| crystal | case | functional | O-Ge-O angle [degrees] |
|---|---|---|---|
| gaseous GeH2(OMe)2⁺ | doublet, cation of: dimethoxygermane | ωB97X-D3(BJ) | 102 |